{"compound": "Be8S7O", "space_group": "Imm2", "method": "GGA-PBEsol", "absorption edge at α = 10 μm⁻¹ [eV]": 4.895, "reflectivity at 589 nm [%]": 17.96, "index of refraction n for 589 nm light": 2.471, "extinction coefficient κ (λ = 589 nm)": 0.000, "index of refraction n for 193 nm light": 3.717, "extinction coefficient κ (λ = 193 nm)": 1.700}